Within TASK, ScCuPb (space group P$\bar{6}$2m) (+1.6% biaxial strain in (10$\bar{1}$0), no Poisson relaxation) is found to have a density of states within about 0.2 eV of the Fermi level of 0.167 states/eV per atom. Sc$_{5}$RhCu$_{4}$ (space group P4/mmm) was studied in TM, where its density of states within about 0.2 eV of the Fermi level equals 0.633 states/eV per atom.